Within LDA, the (100) orthorhombic TiMo6 surface in No. 69 (7.8 Å film) (remark: doubtful: it includes the strain energy of another functional's geometry) is found to have a surface energy of 3.6 J/m2.
the (010) monoclinic Mg2CdZnS4 surface in No. 8 (9.9 Å film) was studied in r²SCAN, where its computed band gap equals 3.1 eV.
Zn_Ag (site 3 of 4) in trigonal Ag2Cu3In in No. 156 (1 in 16) was studied in vdW-DF2 (remark: doubtful: it includes the strain energy of another functional's geometry), where its substitution energy equals -0.3 eV.
orthorhombic V3Cu in No. 65 was studied in r2SCAN+D3(BJ), where its density of states within about 0.2 eV of the Fermi level equals 0.858 states/eV per atom and its mean Fermi velocity equals 3.494 10⁵ m/s.